Simulation summary

Cr8B3C (space group P422) by SevenNet-l3i5 (machine-learned potential) -> isotropic shear modulus μ (Hill approximation) 125.0 GPa, aggregate Young's modulus Y (VRH) 327.4 GPa, highest Gamma-point phonon wavenumber of the calculated cell 618.5 1/cm, mixing energy relative to Cr2B and Cr2C in the I4/mcm structure 8.708 meV per atom, Voigt-Reuss-Hill Poisson ratio ν_VRH 0.310, aggregate compressional wave velocity VP 8.154 km/s
Al2AsSb (space group P3m1) by PET-OMat-S+D3(BJ) (machine-learned potential) -> volume per atom 25.9 Å3/atom
TiV3Ru8Ni4 (space group I4/mmm) by PET-OMat-S (machine-learned potential) -> isotropic shear modulus μ (Hill approximation) 117.1 GPa, aggregate Young's modulus Y (VRH) 302.1 GPa, highest Gamma-point phonon wavenumber of the calculated cell 258.1 1/cm, mixing energy relative to VRu2Ni and TiRu2Ni in the P4/mmm structure -3.588 meV per atom, Voigt-Reuss-Hill Poisson ratio ν_VRH 0.290, aggregate compressional wave velocity VP 6.308 km/s
IrNi4Zn5 (space group P4/mmm) by PET-OMat-S (machine-learned potential) -> bulk modulus B 158 GPa
KBiS2 (space group P-3m1), (10-10) surface, 10.5 Å film by GGA-PBEsol -> electron affinity 3.48 eV
AgCu2Sn4, (10-11) surface slab, ca. 7 Å thick, in the ordered crystal's own setting by GGA-PBEsol -> electron work function 4.21 eV
ZrTiO4 (space group I41md), (110) surface, 9.4 Å film by r²SCAN -> surface energy 1.02 J/m^2
Pd3Te2(0001) (space group R32), slab thickness = 10.6 Å by HISS -> density of states within about 0.2 eV of the Fermi energy 0.516 states/eV per atom
RbKPdBr4 (space group Pmmm), point defect Cl_{Br}, 1-in-16 replacement by GGA-PBEsol (remark: doubtful) -> computed largest energy gap near the Fermi level 1.496 eV
Ag2Te2Se (space group C2/m), (100) surface, 13.8 Å film by LDA -> density of states within about 0.2 eV of the Fermi energy 0.455 states/eV per atom
Sc3Cu3SiGe2(10-10) (space group P-62m), slab thickness = 16.7 Å by GGA-PBEsol -> surface energy 1.87 J/m^2
Mn2CoO6 (space group P-31m), 2D sheet, 1L nanosheet by HSE06+D3(BJ) -> net magnetic moment μ 0.78 μ_B/atom
SrCuTaS4(110) (space group P21/m), slab thickness = 9.2 Å by GGA-PBEsol -> ionization potential (IP) 5.57 eV
DyHg(110) (space group Pm-3m), slab thickness = 5.2 Å by LDA (VWN) -> net magnetic moment μ 2.30 μ_B/atom
TaPd6Cu5, (010) surface slab, film thickness ca. 12 Å, Miller indices {110} in the underlying tetragonal lattice, Au substitution at the outermost Cu positions by GGA-PBEsol -> density of states within about 0.2 eV of the Fermi energy 0.357 states/eV per atom
LiCaSb (space group Pnma), neutral point defect Ca_{i}, 24-atom cell, chemical potentials of the pure elements by HSE06 (remark: doubtful: it includes the strain energy of another functional's geometry) -> formation energy E_f 3.59 eV
Mg4NiO5(100) (space group C2/m), slab thickness = 17.1 Å by rigid-ion Morse (force field) -> surface energy 2.86 J/m^2
PtPd14Cu (space group Amm2), neutral point defect O_{i}, 48-atom cell, chemical potentials of the pure elements by MACE-MPA-0 (machine-learned potential) -> formation energy E_f 1.12 eV
Ni6SnTeSe(100) (space group I4mm), slab thickness = 7.4 Å by HSEsol -> electron work function 4.68 eV
LuIrAl(10-10) (space group P-62m), slab thickness = 17.9 Å by vdW-DF-C09 -> computed energy gap 0.00 eV
Mg4PdAl(100) (space group I422), slab thickness = 10.1 Å by r²SCAN -> surface energy 0.97 J/m^2
SrMnF6 (space group R-3m) by PBEsol+U -> net magnetic moment μ 0.38 μ_B/atom
magnesium acetylide (MgC2) (space group P42/mnm), point defect Br_{Mg}, 1-in-16 replacement by HSE06 -> cell parameter a 3.935 Å, cell parameter along the c axis 5.027 Å, relative change in mean atomic volume 1.939 %
Cs5AgBr4 (space group I4/mmm) by PET-OMat-S (machine-learned potential) -> volume per atom 51.7 Å3/atom
TeSe2 (space group C2), 2D sheet, 1L nanosheet by HISS -> average electron effective mass 0.41 m_e
HfCuGeSi (space group P4/nmm), neutral point defect V_{Ge}, 32-atom cell, chemical potentials of the pure elements by GGA-PBEsol -> formation energy E_f 1.72 eV
NpOSe (space group P4/nmm), (100) surface, 9.5 Å film by GGA-PBEsol -> surface energy 1.08 J/m^2
gallium tantalate (GaTaO4) (space group Cmmm), point defect F_{O} (next to 1 Ga and 2 Ta), 1-in-16 replacement by r²SCAN -> net spin magnetic moment per cell 1 Bohr magnetons, maximum site-projected spin moment 0.195 Bohr magnetons
Cu2ZrS3, sheet by HSE06 -> ionization potential (IP) 5.98 eV
MoRuAl4(010) (space group Cmmm), slab thickness = 8.5 Å by GGA-PBEsol -> average nearest-neighbour interatomic distance 2.551 Å, slab thickness between the outermost nuclei 6.718 Å, shortest interatomic distance d_min 2.532 Å
WMo2Ru5 (space group Fmm2), neutral point defect Ru_{Mo}, 32 atoms per supercell by HSE12s -> density of states within about 0.4 eV of the Fermi energy 0.608 states/eV per atom
CoNiAs(010) (space group Pnma), slab thickness = 5.2 Å by MACE-MPA-0 (machine-learned potential) -> surface energy 1.44 J/m^2